LaSi2 [I41/amd], La on Si's site paired with one Si vacancy | r2SCAN (remark: not checked against measurements; uses lower magnetic states in which it wasn't relaxed) | migration volume (in the basal plane): 10.3 Å³ | Vineyard attempt frequency (in the basal plane): 86 THz | magnitude of the saddle's imaginary frequency (in the basal plane): 2.9 THz
CoSi2 [No. 225], Co self-interstitial | r2SCAN (remark: not checked against measurements) | migration volume: 6.0 Å³ | magnitude of the saddle's imaginary frequency: 4.8 THz
ZrAl3 [No. 221], Zr vacancy | r2SCAN (remark: not checked against measurements) | migration volume: 6.3 Å³ | Vineyard attempt frequency: 160 THz | magnitude of the saddle's imaginary frequency: 2.5 THz
ScSi [Cmcm], Sc vacancy | r2SCAN (remark: not checked against measurements) | migration volume (along c): 5.8 Å³ | Vineyard attempt frequency (along c): 16 THz | magnitude of the saddle's imaginary frequency (along c): 3.9 THz